Simulation summary

r2SCAN meta-GGA predicts that a Ga atom (bonded to 4 O; 2.85 Å from the defect) at interstitial H (charge -1; as H on metal; nearest metals Ga at 1.6 Å, Zn at 1.8 Å, Ga at 2.9 Å, In at 3.0 Å and Ga at 3.2 Å) in amorphous InGaZnO4 (remark: not checked against measurements; a learned potential made the glass; usually not the lowest form at this charge; without the cell's charged background, about 0.2 eV higher per unit of positive charge; with the core hole its sign may differ) has an initial-state Ga 1s binding-energy shift (relative to its element's mean in the defect-free film) of -0.46 eV and an initial-state Ga 1s binding-energy shift (relative to the same atom without the defect) of -0.01 eV.